Simulation summary

the gas-phase dissociation ZnCl2(NH3) → ZnCl(NH3) + Cl by ωB97M-V//ωB97X-D3(BJ) (remark: not checked against measurements) → dissociation energy at 0 K 4.66 eV